When Sb at the S position (SbS) in Ba<sub>3</sub>SSe<sub>2</sub> in No. 15 (1 in every 6 substituted) is calculated with HSE06, the cell length a is 8.106 angstrom, the b-axis length is 14.03 angstrom, the unit-cell parameter c is 8.047 angstrom, the mean distance between the dopant and its 6 nearest neighbours is 3.424 angstrom and the relative change in volume per atom is 1.835 %.